First-principles data

| crystal | system | method | remark | G_rel of the intermediate after bond scission and attachment of a new group to the center (25 °C, reference: separated reactants) [kJ/mol] |
|---|---|---|---|---|
| the aqueous cleavage of the Ge-Ge bond of Ge(GeH3)(OH)2-GeH3 (a cluster model of germanium) by HF2⁻ with NH4⁺ | 3 further explicit waters, etchant at 1 mol/L, its parts already together, direct path with no adduct | ωB97M-V/C-PCM//B3LYP-D4 | this method missed its lab check | 110.0 |